Computed values

Interstitial H (charge -1; 4.5 Å into the monoclinic HfO2 from the interface; nearest its centre are H at 0.0 Å, Hf at 2.0 Å and O at 2.1 Å) in a stack of m-phase HfO$_{2}$(001) on an amorphous SiO$_{2}$ layer was studied in PBEsol on HSE06 geometries (remark: atoms' shifts narrowly missed their lab check; one small model of the interface), where its defect-induced Hf 4f BE shift in the initial-state approximation (one atom, 2.0 Å from the defect center) equals -0.35 eV, its defect-induced O 1s BE shift in the initial-state approximation (one atom, 2.1 Å from the defect center) equals -0.51 eV, its initial-state ΔBE(Hf 4f) due to the defect (avg. of 2 atoms, 2.1 Å from defect center) equals -0.25 eV, its initial-state ΔBE(O 1s) due to the defect (avg. of 2 atoms, 2.2 Å from defect center) equals -0.28 eV, its defect-induced O 1s BE shift in the initial-state approximation (one atom, 2.3 Å from the defect center) equals -0.15 eV and its defect-induced O 1s BE shift in the initial-state approximation (one atom, 2.4 Å from the defect center) equals -0.19 eV.